- breaking of the Si-N bond in a cluster model of SiCN, SiF3-NHSi(CH3)3, by HF with H3O⁺ participation in the aqueous phase, reactants plus 3 explicit H2O, preformed etchant complex conc. 1 M, associative mechanism: B3LYP-D4/C-PCM (remark: this method missed its lab check; another path, with a much lower barrier, may be taken instead; ωB97M-V's Si-N barriers are far below those from measured etch rates) ΔG at 25 °C from the lower to the upper of the two points defining the ωB97M-V barrier 83.4 kJ mol⁻¹